B2 LuCu by DFT-PBEsol → formation energy -0.3 eV/atom
Mo8Ir [P-31m], no spin by DFT-r2SCAN → formation energy 0.0 eV/atom